Computed values

Q: What does HSE06 give for a neutral rhodium-on-ruthenium antisite ($\mathrm{Rh_{Ru}}$) in tetragonal Zr$_{3}$RuRh$_{2}$ [#123] (24-atom cell, from the pure elements) (remark: doubtful: it includes the strain energy of another functional's geometry)?
A: The formation energy E$_{f}$ is -0.02 eV.

Q: What does r²SCAN give for TaNbCo [Fmmm]?
A: The mean atomic volume is 15.4 Å³ per atom.